Calculated properties

With MACE-MPA-0 (machine-learned potential), we obtain for PbBi2Te2Se2 in P2/m (remark: doubtful: it includes the strain energy of another functional's geometry) an energy of mixing from PbBi2Te4 and PbBi2Se4 in the R-3m structure of 23.64 meV/atom. With LDA, we obtain for PbBi2Te3Se in Pm (remark: doubtful: it includes the strain energy of another functional's geometry) an energy of mixing from PbBi2Te4 and PbBi2Se4 in the R-3m structure of 7.437 meV/atom.